[HSE06] rhombohedral BaGeN in R-3m: formation energy = 0.55 eV per atom